Q: What does DFT (r2SCAN) give for WAl6Ca4O16 in I-4, No. 82?
A: The E above hull is 35 meV atom⁻¹, the cohesion energy is 6.28 eV atom⁻¹, the crystal density is 3.13 g/cm^3 and the ΔHf (incl. SOC) is -3.189 eV atom⁻¹.

Task: estimate the DFT (r2SCAN) result for AlZn2Mg2 in P4/mbm, No. 127.
Answer: 3d orbital population per Zn atom (occupied states) 10, DOS-weighted average of E − EF over occupied Zn 3d states -7.77 eV, 3p orbital population per Al atom (occupied states) 3.5 and DOS-weighted average of E − EF over occupied Al 3p states -2.91 eV